{"compound": "reactant complex of the gas-phase oxygen transfer MoCp(CO)(NO) + N2O → MoOCp(CO)(NO) + N2", "system": "total electron spin 0", "method": "ωB97X-D3(BJ) (ωB97X-V for some structures)", "relative entropy at 298 K and 1 bar (vs. separated reactants) [J/(mol K)]": -150.7}